Calculated properties

| formula | system | theory | remark | segregation energy from a substitutional site in bulk CuAl2 (negative if bound) [eV] |
|---|---|---|---|---|
| Zn on the Cu site at the (112)[1-10] symmetric tilt grain boundary in θ-CuAl2 | Cu substitutional site, 1.5 Å off the boundary plane, 1 solute/0.83 nm² | r2SCAN | not checked against measurements | 0.03 |